Calculated properties

HSE06 run on Y2PdGe (Amm2), (010) surface, 3.9 Å film finished: CBM depth below vacuum = 1.89 eV
r2SCAN run on GaAl2N3, thin (010)-oriented layer, approx. thickness: 14 Å, orientation: {110} (parent cubic basis), substitution: Sc for outermost Al finished: CBM depth below vacuum = 1.84 eV